First-principles data

According to HSE06, ZnZrIrNi in F-43m, cubic (remark: without LO-TO splitting) has a highest Γ-point phonon frequency of 217 cm⁻¹.